## Ge1 N8 Sn5 (space group #216), uniaxial strain ∥ [001]: -3%
r²SCAN results
effective mass of electrons: 0.13 mₑ